First-principles data

With r²SCAN+rVV10, we obtain for an N atom (bonded to 2 C and Si, and to Si of the surface) of intact adsorbed SiH3(NiPr2) on dried a-SiO2 with strained, exposed Si atoms and 1.4 free OH groups per nm² (coverage 0.69 per nm²) (remark: one small patch, and a learned potential made the glass; the surface is metastable, as it has a lower form; at best metastable, as a reacted form is lower) a shortest bond length N-C of 1.54 Å, a longest bond length N-C of 1.56 Å, a bond length N-Si of 1.84 Å, a bond length N-Si (to the surface) of 1.98 Å and a height above the adsorbate-free surface's top heavy atom of 0.4 Å.
Calculations on an N atom (bonded to 2 C and Hf, and to Hf of the surface) of intact adsorbed Hf(NMe2)4 on OH-terminated amorphous HfO2 (6.7 OH nm⁻²) (coverage 0.84 per nm²) with r²SCAN+rVV10 (remark: one small patch, and a learned potential made the glass; at best metastable, as a reacted form is lower; a bond of the surface opens) yield a shortest bond length N-C of 1.46 Å, a longest bond length N-C of 1.47 Å, a bond length N-Hf of 2.26 Å, a bond length N-Hf (to the surface) of 2.33 Å and a height above the adsorbate-free surface's top heavy atom of 0.8 Å.